Computed values

crystal	symmetry	functional	remark	result
MnFe6Ge6	P6/mmm	DFT (r2SCAN)	metallic, and in good metals electrons carry most of the heat	bulk modulus divided by modulus of rigidity 1.73; longitudinal speed of sound 5.35 km/s; S-wave velocity V_S 3.06 km/s; mean sound speed 3.40 km/s; Debye temperature θ_D 424 K; κ_min 1.1 W/(m K)
FeMo2S4	C2/c	DFT (r2SCAN)	-	Fe 3d electron count per atom (filled states) 6.4; Fe 3d-band center vs. VBM (occupied states) -3.21 eV; Mo 4d electron count per atom (filled states) 5.2; Mo 4d-band center vs. VBM (occupied states) -3.26 eV; S 3p electron count per atom (filled states) 4.5; S 3p-band center vs. VBM (occupied states) -4.47 eV
Ca2ScF7	P21/c	DFT (r2SCAN)	-	density-of-states mass of conduction electrons 23 m_0; effective density of states for electrons at room temperature 2.7e+21 cm^-3; E_CB2 − E_CB1 0.00 eV; hole effective mass 45 m_0; hole DOS mass m_dh 25 m_0; hole effective density of states (Nv) at room temperature 3.1e+21 cm^-3
Ru5AlGe4	P4/mmm	DFT (r2SCAN)	-	ε_2 at 3 eV excluding the intraband (Drude) term 16; ε_2 at 5 eV excluding the intraband (Drude) term 6.8
C14H14FeO7	P21	hybrid DFT (HSE06)	-	theoretical E_g^dir 4.62 eV; theoretical SOC-corrected band gap 4.62 eV
Sc3Hf3MnSb2	P-62m	DFT (r2SCAN)	-	Hf quadrupolar coupling magnitude 484 MHz; position of the highest-frequency peak in the hafnium NQR spectrum 99.8 MHz; principal component of the electric field gradient at the manganese site -0.93 ×10²¹ V/m²; asymmetry parameter of the electric field gradient at Mn 0.00; Mn quadrupolar coupling magnitude 7.38 MHz; position of the highest-frequency peak in the manganese NQR spectrum 2.22 MHz
CuInGeS4	I-4	DFT (r2SCAN)	-	16 component of the elastic stiffness tensor in Voigt notation -1.5 GPa
AgNiRuF6	P-31c	r²SCAN+U shifted to the HSE06 gap	-	theoretical absorption onset relative to the band gap 0.09 eV; absorption threshold for vertical transitions at α = 10 μm⁻¹ 4.51 eV; 589 nm absorption coefficient due to k-conserving transitions 0.00 per μm; theoretical maximum power conversion efficiency of a 0.5 μm thick solar cell from direct absorption 3.2 %
La4O4(PO4)Cl	Pmn21	DFT (r2SCAN)	-	E_form -3.48 eV atom⁻¹
K3Li2F7	P2/m	DFT (r2SCAN)	-	saturation magnetization 0.14 T; spin polarization at E_F -99 %
Ra4Mn3AmO12	R-3m	r²SCAN+U	-	density-of-states mass of conduction electrons 20 m_0; effective density of states for electrons at room temperature 2.2e+21 cm^-3; spacing of the two lowest conduction bands in the spin channel of the CBM 0.00 eV; hole effective mass 23 m_0; hole DOS mass m_dh 12 m_0; hole effective density of states (Nv) at room temperature 1e+21 cm^-3
Ti5CrIr4	P4/mmm	DFT (r2SCAN)	-	closest Ti–Cr contact distance 2.63 Å; closest Ti–Ir contact distance 2.65 Å